reaction Si2Cl6* → 2 SiCl3* on Co/Si-terminated CoSi(100) precovered with 0.6 iPr-dad per nm², 1.56 nm² cell, iPr-dad: 1,4-diisopropyl-1,4-diazabutadiene; harmonic transition-state theory on RPBE//rev-vdW-DF2 (remark: an adsorbed state may be short-lived; the saddle is mainly another motion than the bond's breaking; may be too fast, as any rise to the separated fragments isn't counted; further bonds break past the saddle; the reactant is unbound in this method, so this means little); log10 k_fwd (s⁻¹) at 200 °C 9.6; log10 k_fwd (s⁻¹) at 300 °C 10.2; log10 k_fwd (s⁻¹) at 400 °C 10.7
an N vacancy with added F near the interface of h-BN on monolayer MoS2, 1.8 Å into the h-BN from interface 1; HSE06+D3(BJ) (remark: one site in one model; includes a wider rearrangement of the stack; not checked against measurements); energy released on binding a free F atom, with the defect in charge state +1 both before and after 3.88 eV; binding energy relative to a free F atom, positive if bound, Fermi level at the valence-band top of 1L MoS2 5.63 eV; E_bind (free F atom reference, >0 = bound), E_F at midgap of single-layer MoS2 4.57 eV
Ru2Al3 in I4/mmm, interstitial B (B_i) diffusion, highest saddle point along the three-dimensional migration path, B adjacent to 2 Ru and 2 Al; r2SCAN meta-GGA; QTAIM atomic charge q(B) -0.86 e; volume of the B atom's Bader basin 10.6 Å3
monoclinic HfO2, C_O-W_Hf associate, charge -2, spin 1, on the O site with 4 Hf at a mean 2.20 Å, about C1 symmetry, nucleus: Hf with 7 O at 2.02 to 2.31 Å, 3.29 Å from the atom with the most spin; PBEsol on HSE06 geometries (remark: hardly checked against measurements for such a metal; the isotropic part lacks core polarization); isotropic hyperfine coupling constant of ¹⁷⁷Hf 8.16 MHz; ¹⁷⁷Hf dipolar HFC A_dip (A∥ = A_iso + 2A_dip) 0.18 MHz